Crystal	Symmetry	Case	Method	Remark	Result
tetragonal PbTiO₃(001) thin film (space group P4mm) with platinum (001) top and bottom electrodes shorted together	-	16 cation planes thick, ending in TiO2 below and PbO above, fcc Pt strained to fit the film, abrupt single-domain model, polarized away from the top interface, planes counted from the interface that the polarization points away from	r2SCAN+rVV10	not checked against measurements	density of states at the Fermi level in cation plane 13 0.00044 per eV per cation; density of states at the Fermi level in cation plane 14 0.017 per eV per cation; density of states at the Fermi level in cation plane 15 0.027 per eV per cation; density of states at the Fermi level in cation plane 16 0.13 per eV per cation
gas-phase ion-pair formation e⁻ + PH2(tBu) → PH(tBu)⁺ (rearranged) + H⁻ + e⁻	-	-	CCSD(T)//ωB97X-D3(BJ)	not checked against measurements	thermochemical threshold energy at 0 K 9.49 eV
the reaction Rh(cyclo[CCHCHCHCH])* → Rh* + cyclo[CCHCHCHCH]* on Al/Rh-terminated RhAl(110)	-	-	rev-vdW-DF2	this method missed its lab check; the saddle has no imaginary mode on a rigid slab	activation barrier from the adsorbed reactant 0.68 eV
methylated amorphous SiO2 (a model of SiOCH), with 2.8 Si-CH3 and 1.4 OH per nm²	-	reaction O-H* + Ru(EtCp)(NC4H4) → O-Ru(EtCp)* + pyrrole (Ru(EtCp)(NC4H4) = (ethylcyclopentadienyl)(pyrrolyl)ruthenium) at a full inhibitor layer of acetic acid (bound by AcOH + OH* → C2H3O2* + H2O; 0.7 per nm²), 1.45 nm² cell, gas at 10 Pa	transition-state theory on optB88-vdW//r2SCAN+rVV10	not checked against measurements; no saddle was found; one patch of a glass that a learned potential made; the products lie above the transition state; the slab may have a lower form; with estimated vibrations	log10 of the reaction probability per collision (250 °C) -11.2
cubic Mo	Im3̄m	sheared along [111̄] on (112), cell otherwise free to relax	r2SCAN	-	strain normal to the plane (at 1.4% shear strain) 0.2 %; strain normal to the plane (at 3.5% shear strain) 0.5 %; strain normal to the plane (at 7% shear strain) 1.3 %; strain normal to the plane (at 10.5% shear strain) 2.3 %; strain normal to the plane (at 14% shear strain) 3.3 %; strain normal to the plane (at 17.5% shear strain) 4.3 %
Si(100)-(2×1):H,OH (one OH and one H per dimer, every OH on the same side of the row) after substituting Cl for 1.7 OH per nm²	-	1.18 nm² slab cell	RPBE//r2SCAN+rVV10	r2SCAN+rVV10 missed its lab check on level shifts	shift of the vacuum level from the unmodified surface (against the potential deep in the slab) 0.61 eV
solid Zr(C7H13N2)2(NMe2)2 (C7H13N2 has SMILES CN=C(C)C=C(C)[N-]C)	-	molecular crystal, space group P21/c, 4 formula units per primitive cell	PBE0-D4//rev-vdW-DF2	the same calculation in rev-vdW-DF2 missed its lab check on differences between like compounds	static sublimation energy (no vibrations) 110.5 kJ/mol; sublimation enthalpy at 298 K (estimated as the static energy minus 2RT) 105.6 kJ/mol; D4 dispersion part of the static sublimation energy 133.0 kJ/mol
amorphous In-Zn oxide (In:Zn = 2:1)	-	O atom (neighbours Zn at 1.97 Å (which has 4 O), In at 2.11 Å (4 O), In at 2.17 Å (6 O); 2.33 Å from the defect) at an O vacancy (charge +2; the missing O was bonded to 3 In and 1 Zn; nearest metals In at 2.1 Å, In at 2.2 Å, Zn at 2.3 Å, In at 2.7 Å and Zn at 3.2 Å)	r2SCAN	such values missed their lab check; a learned potential made the glass; includes a lasting rearrangement of the glass	quadrupole coupling C_Q of ¹⁷O 4.96 MHz; field-gradient asymmetry η 0.37